First-principles data

Os in No. 194, F_i migration, F in 4-fold Os coordination at the rate-determining saddle point for three-dimensional diffusion / r²SCAN / vibrational energy ħω of F in the fixed host (lower of two modes across the path): 76 meV / vibrational energy ħω of F in the fixed host (higher of two modes across the path): 84 meV